Crystal & Space group & Functional & ΔE_ads(H2, undissociated) at the GGA-PBE level [eV] & Adsorption energy of dissociated H2 (neighboring fragments, PBE) [eV] \\
\hline
rock-salt TiC(100) slab & Fm-3m & DFT-PBE & -0.07 & 0.69 \\